Ni(NO$_3$)$_2$ (101) surface (P2$_1$/c); r2SCAN+U+rVV10; surface energy: 0.53 J/m2
Ba$_2$Sc$_2$O$_5$ (110) surface (Cmmm); DFT (r2SCAN) (remark: may be polar); surface energy: 1.95 J/m2
KBaAlMoO$_6$ (100) surface (F$\bar{4}$3m); DFT (r2SCAN) (remark: may be polar); surface energy: 1.06 J/m2
Ti$_2$VW (331) surface (Fm$\bar{3}$m); r2SCAN+rVV10; surface energy: 2.66 J/m2
InAlS$_3$ (31$\bar{1}$) surface (Cc); DFT (r2SCAN); surface energy: 0.46 J/m2
CaRh$_3$Te$_6$ (2$\bar{1}$$\bar{1}$2) surface (P$\bar{3}$1m); DFT (r2SCAN); surface energy: 0.47 J/m2
TiSi$_2$O$_6$ (100) surface (C2/c); DFT (r2SCAN) (remark: perhaps lowered by a distortion); surface energy: 1.39 J/m2
Al$_7$Te$_{10}$ (11$\bar{2}$0) surface (R32); r2SCAN+rVV10; surface energy: 0.30 J/m2
Ga$_2$S$_3$ (010) surface (Imm2); DFT (r2SCAN); surface energy: 0.56 J/m2
Cd$_6$ZnSb$_2$Te$_4$ (11$\bar{1}$) surface (C2/c); r2SCAN+rVV10 (remark: perhaps lowered by a distortion); surface energy: 0.43 J/m2
RbIn$_3$Ga$_2$O$_8$ (0001) surface (R$\bar{3}$m); DFT (r2SCAN) (remark: may be polar); surface energy: 1.97 J/m2
SrSc2O4 (Cmcm), (131) surface; DFT (r2SCAN); surface energy: 1.11 J/m2